DFT results

| Compound | Space group | System | Method | Volume per atom [Å³/atom] |
|---|---|---|---|---|
| Mg3WO5 | P-1 | no spin | r2SCAN+U | 10.6 |
| PbAl2Te4 | Cccm | - | r2SCAN+rVV10 | 32.3 |
| hexagonal MgHfTaN$_{3}$ | P$\bar{6}$m2 | - | r2SCAN meta-GGA | 10.9 |
| rhombohedral LuHfC$_{2}$ | R$\bar{3}$m | - | r2SCAN meta-GGA | 13.4 |
| orthorhombic Lu$_{4}$As$_{3}$Se | Cmmm | - | DFT (PBEsol) | 21.9 |
| orthorhombic Sc$_{2}$PdSi$_{3}$ | Fmmm | - | r2SCAN meta-GGA | 17.2 |
| CsHgScSe3 | P3m1 | - | HSEsol | 28.5 |
| ScTiRuRh | P4mm | - | r2SCAN meta-GGA | 15.5 |
| triclinic Ba$_{2}$Ti$_{2}$NF$_{9}$ | P$\bar{1}$ | - | r2SCANh | 14.6 |
| tetragonal Be$_{5}$SeS$_{4}$ | I$\bar{4}$m2 | - | r2SCAN meta-GGA | 15.0 |
| SiTe2 | R-3m | - | r2SCAN+D4 | 28.5 |
| In4SbTe3 | Pm-3m | - | r2SCAN+rVV10 | 29.0 |